First-principles data

We ran MACE-MPA-0 (machine-learned potential) on BeMnO2 (beryllium manganese oxide) (space group I-42d) (same cell size and shape as BeMgO2) and found that its second-order elastic constant C44 is 71.75 GPa, its Poisson's ratio (Voigt–Reuss–Hill average) is 0.412, its polycrystalline longitudinal elastic wave velocity vl is 7.116 km s⁻¹, its transverse sound velocity vt of the polycrystalline aggregate is 2.758 km s⁻¹ and its Debye temperature from elastic constants is 442.1 K. We ran PBEsol+DMFT on TiAlO3 (titanium aluminum oxide) (space group Pnma) (+1.5% axial strain in the [010] direction) and found that its computed VBM–CBM gap is 0.98 eV. We ran LDA on HfSnS2Te2 (space group P-3m1) (-1% biaxial strain parallel to (0001)) and found that its computed VBM–CBM gap is 0.00 eV. We ran LDA on ZnAl2SiN4 (space group I-42m) and found that its formation energy per atom is -1.39 eV per atom.